Calculated properties

Ca2InBi2 [P6_3/mmc, No. 194] by r2SCAN+rVV10 → average Bader volume of Ca 16.4 Å^3, average Bader volume of In 28.4 Å^3, average Bader volume of Bi 47.5 Å^3
PbMn2F8 [I-42m, No. 121] by r2SCAN+U → average Bader volume of Pb 21.2 Å^3, average Bader volume of Mn 7.8 Å^3, average Bader volume of F 14.0 Å^3
Li2Ba4Cd3P6 [Cmcm, No. 63] by r2SCAN+rVV10 → average Bader volume of Li 3.8 Å^3, average Bader volume of Ba 26.6 Å^3, average Bader volume of Cd 22.4 Å^3, average Bader volume of P 31.9 Å^3
In4Sn4Bi [I4/mmm, No. 139] by r2SCAN meta-GGA → average Bader volume of In 25.8 Å^3, average Bader volume of Sn 28.5 Å^3, average Bader volume of Bi 30.9 Å^3
C6H16Cl2N2 [P21/c] by r2SCAN+rVV10 → average Bader volume of C 7.7 Å^3, average Bader volume of H 5.2 Å^3, average Bader volume of N 13.6 Å^3, average Bader volume of Cl 36.2 Å^3
SnReO4Cl [Pmn2_1, No. 31] by r2SCAN+rVV10 → average Bader volume of Sn 21.2 Å^3, average Bader volume of Re 10.9 Å^3, average Bader volume of O 15.0 Å^3, average Bader volume of Cl 28.3 Å^3
Ag4Te2SeS5 [Amm2, No. 38] by r2SCAN+rVV10 → average Bader volume of Ag 21.0 Å^3, average Bader volume of Te 25.4 Å^3, average Bader volume of Se 24.6 Å^3, average Bader volume of S 26.5 Å^3
NaCaBrCl2 [P2_1/m, No. 11] by r2SCAN+rVV10 → average Bader volume of Na 10.2 Å^3, average Bader volume of Ca 13.7 Å^3, average Bader volume of Br 39.5 Å^3, average Bader volume of Cl 35.8 Å^3